| crystal | symmetry | case | theory | result | experiment |
|---|---|---|---|---|---|
| NaScAg2Cl6 | R3 | - | PBEsol | elastic constant C33 42.46 GPa; elastic constant C44 9.09 GPa; Poisson's ratio (Hill average) 0.391; longitudinal speed of sound in a polycrystal 3.583 km/s; transverse speed of sound in a polycrystal 1.517 km/s; elastic Debye temperature 179.2 K | - |
| Nb4Ag | I4/m | on the lattice of Mo4Ag | r2SCAN | elastic constant C33 341.4 GPa; elastic constant C44 77.06 GPa; Poisson's ratio (Hill average) 0.374; longitudinal speed of sound in a polycrystal 5.890 km/s; transverse speed of sound in a polycrystal 2.641 km/s; elastic Debye temperature 352.1 K | - |
| Sc3In3SnSe8 | R-3m | - | PBEsol | elastic constant C33 46.04 GPa; elastic constant C44 25.89 GPa; Poisson's ratio (Hill average) 0.257; longitudinal speed of sound in a polycrystal 3.622 km/s; transverse speed of sound in a polycrystal 2.073 km/s; elastic Debye temperature 232.9 K | - |
| MoCo4Ga3 | P4/mmm | - | r2SCAN | elastic constant C33 275.6 GPa; elastic constant C44 147.1 GPa; Poisson's ratio (Hill average) 0.300; longitudinal speed of sound in a polycrystal 6.137 km/s; transverse speed of sound in a polycrystal 3.279 km/s; elastic Debye temperature 479.3 K | - |
| tetragonal lead tungstate | I4_1/amd, no. 141 | - | HSE06 | elastic constant C33 134.4 GPa; elastic constant C44 15.67 GPa; Poisson's ratio (Hill average) 0.376; longitudinal speed of sound in a polycrystal 3.540 km/s; transverse speed of sound in a polycrystal 1.579 km/s; elastic Debye temperature 204.1 K | - |
| Ti6CoPd | I4/mmm | - | PBEsol | elastic constant C33 182.4 GPa; elastic constant C44 78.33 GPa; Poisson's ratio (Hill average) 0.317; longitudinal speed of sound in a polycrystal 6.007 km/s; transverse speed of sound in a polycrystal 3.108 km/s; elastic Debye temperature 418.6 K | - |
| La3CuTiS7 | P63 | - | PBEsol | elastic constant C33 91.51 GPa; elastic constant C44 30.91 GPa; Poisson's ratio (Hill average) 0.298; longitudinal speed of sound in a polycrystal 4.763 km/s; transverse speed of sound in a polycrystal 2.553 km/s; elastic Debye temperature 302.8 K | - |
| tetragonal Pb4 Se1 Te4 Zn1 | I4/mmm, no. 139 | - | PBEsol | elastic constant C33 112.5 GPa; elastic constant C44 10.61 GPa; median energy of the optical transitions 1.965 eV; Poisson's ratio (Hill average) 0.265; longitudinal speed of sound in a polycrystal 2.974 km/s; transverse speed of sound in a polycrystal 1.681 km/s | - |
| Ti2NbMo3 | R-3m | - | r2SCAN | elastic constant C33 286.0 GPa; elastic constant C44 56.37 GPa; Poisson's ratio (Hill average) 0.346; longitudinal speed of sound in a polycrystal 5.985 km/s; transverse speed of sound in a polycrystal 2.905 km/s; elastic Debye temperature 376.4 K | - |
| tetragonal scandium platinum arsenide ScPt5As | P4/mmm, no. 123 | - | PBEsol | elastic constant C33 299.1 GPa; elastic constant C44 84.45 GPa; Poisson's ratio (Hill average) 0.332; longitudinal speed of sound in a polycrystal 4.474 km/s; transverse speed of sound in a polycrystal 2.244 km/s; elastic Debye temperature 297.7 K | - |
| trigonal magnesium hexafluorostannate | P312, no. 149 | - | r2SCAN | elastic constant C33 122.8 GPa; elastic constant C44 56.22 GPa; Poisson's ratio (Hill average) 0.228; longitudinal speed of sound in a polycrystal 4.947 km/s; transverse speed of sound in a polycrystal 2.938 km/s; elastic Debye temperature 418.8 K | - |
| Sc3Ga2N5 | I-4m2 | - | PBEsol | elastic constant C33 215.2 GPa; elastic constant C44 69.58 GPa; Poisson's ratio (Hill average) 0.344; longitudinal speed of sound in a polycrystal 7.316 km/s; transverse speed of sound in a polycrystal 3.568 km/s; elastic Debye temperature 506.8 K | - |
| LaIr2Sn2 | I4/mmm | - | PBEsol | elastic constant C33 196.5 GPa; elastic constant C44 57.71 GPa; Poisson's ratio (Hill average) 0.311; longitudinal speed of sound in a polycrystal 4.116 km/s; transverse speed of sound in a polycrystal 2.155 km/s; elastic Debye temperature 257.8 K | - |
| CsZnBi | P4/nmm | - | LDA | elastic constant C33 31.80 GPa; elastic constant C44 5.63 GPa; Poisson's ratio (Hill average) 0.287; longitudinal speed of sound in a polycrystal 2.237 km/s; transverse speed of sound in a polycrystal 1.222 km/s; elastic Debye temperature 126.9 K | - |
| tetragonal ordered W1.5Mo1.5Ni | P4mm, no. 99 | - | HSE06 | elastic constant C33 330.2 GPa; elastic constant C44 152.1 GPa; Poisson's ratio (Hill average) 0.361 | - |
| tetragonal Mo2Ag2CuAl3 intermetallic | P4mm, no. 99 | - | PBEsol | elastic constant C33 224.3 GPa; elastic constant C44 70.00 GPa; Poisson's ratio (Hill average) 0.326 | - |
| YSc2GaC | P4/mmm | - | r2SCAN | elastic constant C33 225.8 GPa; elastic constant C44 71.09 GPa; Poisson's ratio (Hill average) 0.170; longitudinal speed of sound in a polycrystal 6.863 km/s; transverse speed of sound in a polycrystal 4.326 km/s; elastic Debye temperature 526.4 K | - |
| hexagonal titanium molybdenum indium carbide TiMoInC | P6_3mc, no. 186 | - | r2SCAN | elastic constant C33 286.8 GPa; elastic constant C44 107.3 GPa; Poisson's ratio (Hill average) 0.231; longitudinal speed of sound in a polycrystal 6.297 km/s; transverse speed of sound in a polycrystal 3.723 km/s; elastic Debye temperature 501.9 K | - |
| tetragonal ordered Ta1.5Nb1.5In | I4mm, no. 107 | - | r2SCAN | elastic constant C33 203.4 GPa; elastic constant C44 81.61 GPa; Poisson's ratio (Hill average) 0.306; longitudinal speed of sound in a polycrystal 4.668 km/s; transverse speed of sound in a polycrystal 2.467 km/s; elastic Debye temperature 308.9 K | - |
| trigonal francium potassium sodium phosphide FrKNaP | P-3m1, no. 164 | - | HSE06 | elastic constant C33 2.51 GPa; elastic constant C44 1.46 GPa | - |
| rhombohedral F6 I1 Rb1 | R-3m, no. 166 | - | PBEsol | elastic constant C33 25.58 GPa; elastic constant C44 4.47 GPa; median energy of the optical transitions 7.766 eV; Poisson's ratio (Hill average) 0.305; longitudinal speed of sound in a polycrystal 2.506 km/s; transverse speed of sound in a polycrystal 1.327 km/s | - |
| tetragonal Ta8Cr intermetallic | I4/mmm, no. 139 | - | r2SCAN | elastic constant C33 300.7 GPa; elastic constant C44 62.73 GPa; Poisson's ratio (Hill average) 0.358; longitudinal speed of sound in a polycrystal 4.271 km/s; transverse speed of sound in a polycrystal 2.006 km/s; elastic Debye temperature 259.8 K | - |
| tetragonal WCo2Pt intermetallic | P4/mmm, no. 123 | - | PBEsol | elastic constant C33 423.0 GPa; elastic constant C44 197.9 GPa; Poisson's ratio (Hill average) 0.288; longitudinal speed of sound in a polycrystal 5.588 km/s; transverse speed of sound in a polycrystal 3.048 km/s; elastic Debye temperature 435.9 K | - |
| tetragonal ordered Ge0.625Si0.375 | P-4m2, no. 115 | - | r2SCAN | elastic constant C33 142.3 GPa; elastic constant C44 73.16 GPa; Poisson's ratio (Hill average) 0.205; Vickers hardness (empirical estimate) 9.181 GPa; longitudinal speed of sound in a polycrystal 6.189 km/s; transverse speed of sound in a polycrystal 3.770 km/s | - |
| Co3Pd2Si5 | P4/mmm | on the lattice of Co3Ni2Si5 | r2SCAN | elastic constant C33 379.6 GPa; elastic constant C44 96.05 GPa; Poisson's ratio (Hill average) 0.408; longitudinal speed of sound in a polycrystal 7.044 km/s; transverse speed of sound in a polycrystal 2.770 km/s; elastic Debye temperature 424.5 K | - |
| tetragonal yttrium nickel aluminum germanide Y2Ni4AlGe3 | P-4m2, no. 115 | - | PBEsol | elastic constant C33 194.0 GPa; elastic constant C44 64.92 GPa; Poisson's ratio (Hill average) 0.318; longitudinal speed of sound in a polycrystal 5.464 km/s; transverse speed of sound in a polycrystal 2.825 km/s; elastic Debye temperature 377.8 K | - |
| tetragonal CeSc2In3 intermetallic | P4/mmm, no. 123 | - | PBEsol | elastic constant C33 100.9 GPa; elastic constant C44 65.42 GPa; Poisson's ratio (Hill average) 0.275; longitudinal speed of sound in a polycrystal 4.083 km/s; transverse speed of sound in a polycrystal 2.273 km/s; elastic Debye temperature 266.0 K | - |
| rhombohedral zirconium disulfide | R-3m, no. 166 | - | LDA | elastic constant C33 41.64 GPa; elastic constant C44 4.15 GPa; Poisson's ratio (Hill average) 0.295 | - |
| tetragonal HfPd9Sn2 intermetallic | P4/mmm, no. 123 | - | PBEsol | elastic constant C33 262.4 GPa; elastic constant C44 92.07 GPa; Poisson's ratio (Hill average) 0.317; longitudinal speed of sound in a polycrystal 4.873 km/s; transverse speed of sound in a polycrystal 2.521 km/s; elastic Debye temperature 336.1 K | - |
| Pt4Cd3Al | I4/mmm | on the lattice of Pt4Zn3Al | PBEsol | elastic constant C33 421.3 GPa; elastic constant C44 147.7 GPa; Poisson's ratio (Hill average) 0.364; longitudinal speed of sound in a polycrystal 5.312 km/s; transverse speed of sound in a polycrystal 2.453 km/s; elastic Debye temperature 341.2 K | - |
| tetragonal yttrium scandium antimonide YSc2Sb3 | I4/mmm, no. 139 | - | PBEsol | elastic constant C33 167.8 GPa; elastic constant C44 22.76 GPa; Poisson's ratio (Hill average) 0.272; longitudinal speed of sound in a polycrystal 4.511 km/s; transverse speed of sound in a polycrystal 2.523 km/s; elastic Debye temperature 282.4 K | - |
| hexagonal cadmium selenide | P6_3/mmc, no. 194 | - | PBEsol | elastic constant C33 118.0 GPa; elastic constant C44 7.31 GPa; Poisson's ratio (Hill average) 0.412; longitudinal speed of sound in a polycrystal 3.558 km/s; transverse speed of sound in a polycrystal 1.377 km/s; elastic Debye temperature 164.1 K | CdSe (P63mc): Poisson's ratio 0.37, longitudinal speed of sound 3.63 km/s, Debye temperature 181.7 K (at 0 K); CdSe (hexagonal, class 6mm, P63mc): transverse speed of sound 1540 m/s, or 1.54 km/s (piezoelectrically stiffened shear mode v4D) |